Computed values

When the ligand substitution [Fe(CN)(H2O)5]⁺ + CN⁻ → [Fe(CN)2(H2O)4] + H2O in aqueous solution (ligand, in any protonation state: cyanide) is calculated with r²SCAN-D4/SMD//B3LYP-D4 with no outer waters (remark: the same calculation in ωB97M-V/SMD missed its lab check; the method's mean absolute error on like measurements is 8.8 log units), the log10 of the complex formation constant at 25 °C is 8.4.